In$_{4}$NP$_{3}$ (Pmm2, No. 25), point defect S$_{N}$, 1 of 4 replaced / r2SCAN+D3(BJ)-ATM / substitution energy E$_{sub}$: -1.7 eV
Al$_{7}$P$_{6}$As (R3m, No. 160), neutral point defect V$_{P}$ (site 5 of 6), pure-element reservoirs, 56-atom supercell / MACE-MPA-0 (machine-learned potential) / defect formation energy: 3.5 eV
Ti$_{3}$GaAl$_{2}$ intermetallic, (100) film, approximately 8 Å in thickness, {112}-oriented in the parent tetragonal frame, tin in place of the outermost aluminum / DFT-PBEsol / mean nearest-neighbor separation: 2.750 Å / thickness between the outermost atoms: 7.642 Å / distance from a substituent to the closest unsubstituted atom of the slab: 2.827 Å
ZrFeP (zirconium iron phosphide) (Pnma, No. 62) / DFT-r2SCAN / formation energy: -1.0 eV atom⁻¹
CaNiGa$_{2}$ intermetallic (Cmcm, No. 63), (1 1 0)-oriented surface, thickness t = 11.2 Å / SG4 / WF: 4.3 eV
MgPtCuIn intermetallic (F$\bar{4}$3m, No. 216), (1 1 0)-oriented surface, thickness t = 9.0 Å / DFT (LDA) (remark: doubtful: it includes the strain energy of another functional's geometry) / surface formation energy: 1.3 J/m^2
Ba$_{2}$MgPd$_{4}$Sb$_{3}$ (barium magnesium palladium antimonide) (P$\bar{4}$m2, No. 115), neutral point defect B$_{i}$, 30-atom simulation cell / N12 / near-Fermi-level density of states (DOS, window half-width ≈ 0.4 eV): 0.433 states/eV per atom
ScInAlN$_{3}$ (scandium indium aluminum nitride) (P3m1, No. 156), neutral point defect V$_{N}$ (next to 3 In and 1 Sc), 48-atom simulation cell / r2SCANh / calculated widest DOS gap near the Fermi level E$_{F}$: 1.421 eV / calculated HOMO-LUMO energy gap ΔE$_{HL}$: 0.000 eV
FeAl6 (Cmcm), Ni substituting for Al (site 3 of 3), 1 in 24 / r2SCAN+rVV10 / substitution energy E$_{sub}$: -0.2 eV
Ag2HgGeS4 (I-42m), P substituting for S, 1 in 16 / DFT-HSE06 (remark: doubtful) / calculated widest DOS gap near the Fermi level E$_{F}$: 0.668 eV
ZnSn2Bi (R3m), (11-20) surface, 4.4 Å film / DFT (LDA) (remark: doubtful) / near-Fermi-level density of states (DOS, window half-width ≈ 0.2 eV): 0.211 states/eV per atom
CaYCu$_{2}$Ge$_{2}$ (calcium yttrium copper germanide) (P$\bar{3}$m1, No. 164) / PET-OMAD-S (machine-learned potential) / formation energy: -0.6 eV atom⁻¹
YbIn$_{3}$ intermetallic, (111) film, thickness t ≈ 8 Å / MS-B86bl / WF: 3.5 eV
Li3CeSb2 (P-3m1), (10-10) surface, 7.9 Å film / PET-OMat-S (machine-learned potential) / surface formation energy: 0.8 J/m^2
Pt$_{3}$Te$_{2}$Se (R32, No. 155) / SCAN (remark: doubtful: it includes the strain energy of another functional's geometry) / formation energy: -0.2 eV atom⁻¹
CsCaBr$_{3}$ (cesium calcium bromide) (Cmcm, No. 63) / DFT-PBEsol / volume per atom: 35 A^3/atom